Within r²SCAN on HSE06 geometries, F on O's site next to a vacancy of Si in alpha-quartz SiO2 (space group P3221) (charge -2, spin 1/2, about C1 symmetry, nucleus: O with 2 Si at 1.61 to 1.65 Å, 2.64 Å from the atom with the most spin) (remark: HSE06, which gave the structure, may spread the hole too far; in a test radical the isotropic part was over 25% off the all-electron value) is found to have an isotropic hyperfine interaction with the oxygen-17 nucleus of -16.1 MHz and an anisotropic ¹⁷O hyperfine coupling constant b (A∥ = a + 2b) of -2.78 MHz. Within r2SCAN, a free-standing wire, 1.26 nm across and running along [100], of MoSi2 (molybdenum disilicide) (space group I4/mmm) (wire stoichiometry Mo10Si20, 30 atoms in the 1D unit cell) is found to have a bond deficit of the ideal cut normalised to the bulk bond count (r_cut = 3.13 Å) of 21 % and an undercoordinated atom fraction (as cut, before relaxation) of 57 %. Within PBEsol, rock-salt LuS (space group Fm-3m) (remark: not checked against measurements) is found to have an EPC constant λ of 0.684, a transport e-ph coupling strength λ_tr of 0.949 and a logarithmically averaged phonon energy ħω_log of 11.5 meV. Within r2SCAN, an O atom (neighbours Ga at 1.90 Å (which has 4 O), Zn at 1.95 Å (4 O), In at 2.18 Å (5 O), In at 2.36 Å (6 O); 2.63 Å from the defect) at an O vacancy (charge 0; the missing O was bonded to 1 In, 1 Ga and 2 Zn; nearest metals Ga at 1.5 Å, Zn at 1.5 Å, In at 2.2 Å, Zn at 2.5 Å and Zn at 3.6 Å) in amorphous InGaZnO4 generated with a cooling rate of 3 K/ps (remark: such values missed their lab check; a learned potential made the glass; the sign means little, as η is near 1) is found to have a ¹⁷O NMR quadrupolar coupling parameter C_Q of 2.92 MHz and an electric field gradient asymmetry parameter of 0.85. Within RPBE//rev-vdW-DF2, decomposition of adsorbed CC(O)O to adsorbed CO2 and adsorbed atomic carbon on the Ru(0001) surface is found to have an E_TS − E_IS, with the adsorbed reactant as initial state of 0.49 eV. B diffusion along the Σ3 (111)[1-10] symmetric tilt grain boundary in bcc Mo was studied in PBEsol (remark: the same calculation in r2SCAN missed its lab check), where its segregation energy relative to the most stable site in bulk Mo (negative = favourable) equals -2.79 eV. Within rev-vdW-DF2, the band of the bend of SiH bonded to three Si (4 modes per cell) at the reacting site after the step SbH3(g) → SbH2* + H* (at two bonded surface atoms (bare Si and bare Si)) on otherwise hydrogen-terminated Si(110) surface (1.3 nm² supercell) (remark: the product may have lower forms) is found to have an intensity-weighted average harmonic wavenumber of 607 cm⁻¹. C2H2 on the mixed silicon/titanium-terminated Ti5Si3 (0001) surface was studied in detailed balance with unit sticking on r²SCAN+rVV10//rev-vdW-DF2 (remark: the same calculation in rev-vdW-DF2 missed its lab check on binding energies; run without spin, with rev-vdW-DF2's change with spin added; the program warned about an electronic state), where its log₁₀ of the desorption rate coefficient in s⁻¹ at 200 °C equals -31.6, its log₁₀ of the desorption rate coefficient in s⁻¹ at 300 °C equals -23.1 and its log₁₀ of the desorption rate coefficient in s⁻¹ at 400 °C equals -17.2. Within r²SCAN-D4//ωB97X-D3(BJ), the gas-phase dissociative electron attachment e⁻ + In(MeCp)Me2 → InMe2 + MeCp⁻ (remark: not checked against measurements) is found to have a 0 K thermochemical threshold energy of 0.83 eV. Within transition-state theory on optB88-vdW//r²SCAN+rVV10, the reaction [C6H6N]* + Hf(MeCp)2Me2 → Me* + [C6H6N]Hf(MeCp)2Me (Hf(MeCp)2Me2 = dimethylbis(methylcyclopentadienyl)hafnium) at a full inhibitor layer of aniline (bound by aniline + OH* → C6H6N* + H2O; 4.2 per nm²), less one molecule per cell, on a-HfO2 with a surface OH coverage of 6.7 per nm² (in-plane cell area 1.19 nm², pressure of the gas 10 Pa) (remark: not checked against measurements; from a constrained structure, not a true saddle; one patch of a glass that a learned potential made; with estimated vibrations) is found to have a log10 of net reaction events per site per second at 150 °C, disregarding competing reactions of -12.6, a log10 of net reaction events per site per second at 250 °C, disregarding competing reactions of -10.8 and a log10 of net reaction events per site per second at 350 °C, disregarding competing reactions of -9.6. the polar Pca2₁ phase of ZrO2 with 6.25 cat.% La and compensating vacancies on 1.56% of O sites ((001) film, 0% biaxial strain, one Zr30La2O63 SQS) was studied in PBEsol (remark: not checked against measurements), where its computed energy band gap (counting any defect levels) equals 3.39 eV. Within ωB97M(2) with measured sublimation enthalpies and rev-vdW-DF2's formation energy of the solid, the reaction Ru(EtCp)2(g) + SiH3N(CH3)2(g) → RuSi(s) + 2 cyclo[C(CHCH3)CHCHCHCH](g) + CH3NCH2(g) + 3 H2(g) (remark: the same calculation in ωB97M-V missed its lab check) is found to have a change in enthalpy on reaction, ΔH, at 298 K of 3.28 eV.